With PET-OMat-S (machine-learned potential), we obtain for NbMoCo6 in P4/mmm a single-crystal elastic constant C44 of 151.2 GPa, a Poisson's ratio (Voigt–Reuss–Hill average) of 0.270, a longitudinal wave speed c_L in a polycrystal of 6.232 km s⁻¹, a transverse sound velocity v_t of the polycrystalline aggregate of 3.498 km s⁻¹ and a Debye temperature from elastic constants of 509.2 K.
With MACE-MPA-0 (machine-learned potential), we obtain for RuRhAl in P3m1, No. 156 a single-crystal elastic constant C44 of 89.39 GPa, a Poisson's ratio (Voigt–Reuss–Hill average) of 0.308, a longitudinal wave speed c_L in a polycrystal of 6.365 km s⁻¹, a transverse sound velocity v_t of the polycrystalline aggregate of 3.353 km s⁻¹ and a Debye temperature from elastic constants of 462.4 K.
Calculations on Cs3NbO8 in I-42m with MACE-MPA-0 (machine-learned potential) yield a single-crystal elastic constant C44 of 11.39 GPa, a Poisson's ratio (Voigt–Reuss–Hill average) of 0.326, a longitudinal wave speed c_L in a polycrystal of 3.339 km s⁻¹, a transverse sound velocity v_t of the polycrystalline aggregate of 1.698 km s⁻¹ and a Debye temperature from elastic constants of 208.8 K.
Calculations on GeC in Fm-3m, No. 225 (at the lattice parameters of SiC) with GGA-PBEsol yield a single-crystal elastic constant C44 of 258.9 GPa.
Calculations on CoNiAl4 in R-3m, No. 166 with PET-OMat-S (machine-learned potential) yield a single-crystal elastic constant C44 of 42.40 GPa, a Poisson's ratio (Voigt–Reuss–Hill average) of 0.331, a longitudinal wave speed c_L in a polycrystal of 6.367 km s⁻¹, a transverse sound velocity v_t of the polycrystalline aggregate of 3.204 km s⁻¹ and a Debye temperature from elastic constants of 432.2 K.
With MACE-MPA-0+D3(BJ) (machine-learned potential), we obtain for ordered In0.5Al1.5O3 in R3, No. 146 a single-crystal elastic constant C44 of 106.2 GPa, a Poisson's ratio (Voigt–Reuss–Hill average) of 0.271, a longitudinal wave speed c_L in a polycrystal of 8.470 km s⁻¹, a transverse sound velocity v_t of the polycrystalline aggregate of 4.750 km s⁻¹ and a Debye temperature from elastic constants of 742.5 K.
Calculations on ordered InAs0.5Sb0.5 in P-4m2, No. 115 with GGA-PBEsol (remark: doubtful) yield a single-crystal elastic constant C44 of 28.38 GPa, a Poisson's ratio (Voigt–Reuss–Hill average) of 0.311, a theoretical Vickers hardness (H_v, empirical model) of 3.142 GPa, a longitudinal wave speed c_L in a polycrystal of 3.670 km s⁻¹, a transverse sound velocity v_t of the polycrystalline aggregate of 1.921 km s⁻¹ and a Debye temperature from elastic constants of 202.8 K.
Calculations on ZrVCN in P4/mmm, No. 123 with PET-MAD-S 1.6 (machine-learned potential) yield a single-crystal elastic constant C44 of 125.0 GPa, a Poisson's ratio (Voigt–Reuss–Hill average) of 0.259, a longitudinal wave speed c_L in a polycrystal of 8.512 km s⁻¹, a transverse sound velocity v_t of the polycrystalline aggregate of 4.857 km s⁻¹ and a Debye temperature from elastic constants of 722.5 K.
With PET-OMat-S (machine-learned potential), we obtain for Ti2MnRh in P4/mmm, No. 123 a single-crystal elastic constant C44 of 64.33 GPa, a Poisson's ratio (Voigt–Reuss–Hill average) of 0.314, a longitudinal wave speed c_L in a polycrystal of 6.202 km s⁻¹, a transverse sound velocity v_t of the polycrystalline aggregate of 3.232 km s⁻¹ and a Debye temperature from elastic constants of 446.8 K.
Calculations on ordered AlAs0.5Sb0.5 in R3m, No. 160 with PET-OMat-S (machine-learned potential) yield a single-crystal elastic constant C44 of 28.70 GPa.
With PET-OMAD-S+D3(BJ) (machine-learned potential), we obtain for Ga5ScN6 in P3m1, No. 156 a single-crystal elastic constant C44 of 54.74 GPa, a Poisson's ratio (Voigt–Reuss–Hill average) of 0.312, a longitudinal wave speed c_L in a polycrystal of 7.027 km s⁻¹, a transverse sound velocity v_t of the polycrystalline aggregate of 3.676 km s⁻¹ and a Debye temperature from elastic constants of 540.5 K.
With EAM (force field), we obtain for CoNi2Cu in I-4m2 a single-crystal elastic constant C44 of 111.8 GPa, a Poisson's ratio (Voigt–Reuss–Hill average) of 0.305, a longitudinal wave speed c_L in a polycrystal of 5.487 km s⁻¹, a transverse sound velocity v_t of the polycrystalline aggregate of 2.906 km s⁻¹ and a Debye temperature from elastic constants of 432.6 K.
Calculations on Ga5AlP5Sb in P3m1 with r²SCAN yield a single-crystal elastic constant C44 of 39.98 GPa.
With SevenNet-l3i5 (machine-learned potential), we obtain for Al2CO in R3m a single-crystal elastic constant C44 of 60.55 GPa.
With PET-OMat-S (machine-learned potential), we obtain for ZrTiNb2N4 in R3m, No. 160 a single-crystal elastic constant C44 of 163.8 GPa, a Poisson's ratio (Voigt–Reuss–Hill average) of 0.309, a longitudinal wave speed c_L in a polycrystal of 7.556 km s⁻¹, a transverse sound velocity v_t of the polycrystalline aggregate of 3.972 km s⁻¹ and a Debye temperature from elastic constants of 595.3 K.
Calculations on TaNbV2O10 in P4 with SevenNet-0 (machine-learned potential) yield a single-crystal elastic constant C44 of 33.02 GPa, a Poisson's ratio (Voigt–Reuss–Hill average) of 0.306, a longitudinal wave speed c_L in a polycrystal of 5.644 km s⁻¹, a transverse sound velocity v_t of the polycrystalline aggregate of 2.986 km s⁻¹ and a Debye temperature from elastic constants of 412.3 K.
With PET-OMat-S (machine-learned potential), we obtain for ZrNb4VN6 in P3m1, No. 156 a single-crystal elastic constant C44 of 136.9 GPa.
Calculations on ordered InSe0.5S0.5 in R3m, No. 160 with PET-OMAD-S+D3(BJ) (machine-learned potential) yield a single-crystal elastic constant C44 of 18.16 GPa.
Calculations on Ga6PAs2Sb3 in P3m1, No. 156 with r²SCAN yield a single-crystal elastic constant C44 of 35.46 GPa, a Poisson's ratio (Voigt–Reuss–Hill average) of 0.238, a theoretical Vickers hardness (H_v, empirical model) of 5.853 GPa, a longitudinal wave speed c_L in a polycrystal of 4.629 km s⁻¹, a transverse sound velocity v_t of the polycrystalline aggregate of 2.713 km s⁻¹ and a Debye temperature from elastic constants of 304.9 K.
Calculations on Ga3As2Sb in P3m1 with PET-OMat-S (machine-learned potential) yield a single-crystal elastic constant C44 of 29.98 GPa.
Calculations on Sr2ScNbO6 in P4/mmm with MACE-MPA-0 (machine-learned potential) yield a single-crystal elastic constant C44 of 66.42 GPa, a Poisson's ratio (Voigt–Reuss–Hill average) of 0.260, a longitudinal wave speed c_L in a polycrystal of 7.265 km s⁻¹, a transverse sound velocity v_t of the polycrystalline aggregate of 4.139 km s⁻¹ and a Debye temperature from elastic constants of 570.7 K.
Calculations on AgCuSc2S4 in I-4, No. 82 with MACE-MPA-0 (machine-learned potential) yield a single-crystal elastic constant C44 of 14.46 GPa, a Poisson's ratio (Voigt–Reuss–Hill average) of 0.418, a longitudinal wave speed c_L in a polycrystal of 4.538 km s⁻¹, a transverse sound velocity v_t of the polycrystalline aggregate of 1.703 km s⁻¹ and a Debye temperature from elastic constants of 202.4 K.
With DFT-LDA, we obtain for Si3Ge2Sn in P3m1, No. 156 (remark: doubtful) a single-crystal elastic constant C44 of 45.36 GPa, a Poisson's ratio (Voigt–Reuss–Hill average) of 0.384, a theoretical Vickers hardness (H_v, empirical model) of 2.778 GPa, a longitudinal wave speed c_L in a polycrystal of 4.751 km s⁻¹, a transverse sound velocity v_t of the polycrystalline aggregate of 2.062 km s⁻¹ and a Debye temperature from elastic constants of 246.5 K.
With GFN1-xTB (tight binding), we obtain for MoIr9 in P-6m2, No. 187 a single-crystal elastic constant C44 of 21.38 GPa and a Poisson's ratio (Voigt–Reuss–Hill average) of 0.370.